DFT results

Within r2SCAN, EuPuN2 (europium plutonium nitride) (R-3m) is found to have a density of states at the Fermi level with spin-orbit coupling of 1.12 per eV per atom. ThOs2Si2 (thorium osmium silicide) (I4/mmm) was studied in r2SCAN, where its absorptive part of the interband relative permittivity at 0.5 eV equals 28, its absorptive part of the interband relative permittivity at 0.75 eV equals 26, its absorptive part of the interband relative permittivity at 1 eV equals 19, its absorptive part of the interband relative permittivity at 1.25 eV equals 19, its absorptive part of the interband relative permittivity at 1.5 eV equals 10 and its absorptive part of the interband relative permittivity at 2 eV equals 8.3.